Simulation summary

LaSc2NbS6 (P-1), spin-restricted
functional: r2SCAN+rVV10
heat of formation: -2.02 eV/atom